At the DFT-PBEsol level, tetragonal (P42/nmc) HfO2 with Al on 6.25% of the cation sites and Ta on 6.25% of the cation sites (clamped to the polar phase's (001) plane at +2% biaxial strain, in its own lowest orientation, one quasi-random Hf28Al2Ta2O64 cell) (remark: the same calculation in r2SCAN+rVV10 missed its lab check; the tetragonal cell is distorted, and is tetragonal only on average) shows an energy relative to the monoclinic film of 101.5 meV per formula unit.